[rev-vdW-DF2] dissociation of adsorbed CCHCH(O)CHCC into adsorbed CCHCH(O)CCC and H on Ru(101̄1) (remark: this method missed its lab check): reaction barrier measured from the adsorbed reactant = 1.49 eV
[RPBE//rev-vdW-DF2] the reaction SiF4* → SiF3* + F* on Si-terminated C54-TiSi2(111) (remark: DFT didn't follow the whole path): reaction barrier measured from the adsorbed reactant = 1.08 eV, apparent activation energy relative to the gas-phase reactant = 1.15 eV